Calculated properties

ScSeS (P2<sub>1</sub>)
functional: HSE06
calculated electronic band gap: 0.00 eV

CoC<sub>2</sub>N<sub>4</sub>H<sub>2</sub> (Pnnm)
functional: HSE06
calculated electronic band gap: 3.33 eV

Cu(H<sub>3</sub>PO<sub>4</sub>)<sub>2</sub>(H<sub>2</sub>PO<sub>4</sub>)<sub>2</sub> (P-1)
functional: HSE06
calculated electronic band gap: 4.70 eV

KTlBr<sub>2</sub> (P4/mmm)
functional: HSE06
calculated electronic band gap: 3.06 eV

Ta<sub>6</sub>Fe<sub>7</sub> mu phase
functional: r2SCAN
calculated electronic band gap: 0.00 eV

HfTiAs (P4/nmm)
functional: r2SCAN
calculated electronic band gap: 0.00 eV

Ni<sub>6</sub>Ge<sub>2</sub>Si (P-62m)
functional: r2SCAN
calculated electronic band gap: 0.00 eV

RbK2CrF6 (P21/c, no. 14)
functional: r2SCAN+U
calculated electronic band gap: 4.25 eV

Cs<sub>2</sub>Na<sub>2</sub>NpS<sub>4</sub> (C2/m)
functional: HSE06
calculated electronic band gap: 2.67 eV

Cs<sub>2</sub>Cd<sub>2</sub>SnTe<sub>4</sub> (C2/m)
functional: r2SCAN+rVV10
calculated electronic band gap: 1.11 eV

LaBePuN<sub>3</sub> (P-1)
functional: HSE06
calculated electronic band gap: 1.34 eV

La<sub>5</sub>YSe<sub>6</sub> (C2/m)
functional: HSE06
calculated electronic band gap: 0.00 eV

ThZr<sub>2</sub>F<sub>12</sub> (C2/m)
functional: r2SCAN
calculated electronic band gap: 6.46 eV

BNH2Br2 (Cmc21)
functional: HSE06
calculated electronic band gap: 6.08 eV

TiTaW2 (F-43m)
functional: r2SCAN
calculated electronic band gap: 0.00 eV

(H<sub>3</sub>O)Fe(H<sub>5</sub>O<sub>2</sub>)F<sub>5</sub>·2H<sub>2</sub>O (Pc)
functional: HSE06
calculated electronic band gap: 5.19 eV